| Crystal | Symmetry | Theory | Mass per unit volume [g cm⁻³] | Formation energy ΔE_cp relative to the most competing phases [meV per atom] | Atomization energy per atom [eV atom⁻¹] | D(E_F) [per eV per atom] |
|---|---|---|---|---|---|---|
| YZr36Ni11N12 | Pmm2, orthorhombic | DFT (r2SCAN) | 7.07 | 42 | 6.28 | 0.53 |